Crystal; System; Theory; Share of the heat-carrying phonons' scattering that is by four-phonon collisions at 300 K by the Boltzmann equation in r2SCAN [%]; Free path beyond which half of the heat is carried at 300 K by the Boltzmann equation in r2SCAN [nm]
rutile-type MnF2; temperature: 300; r²SCAN; 16.0; 10.4